* Te₂MoO₉ in Cmmm: SevenNet-l3i5 (machine-learned potential) arithmetic mean of the Voigt and Reuss shear moduli 97.33 GPa, polycrystalline Young's modulus (Hill) 234.6 GPa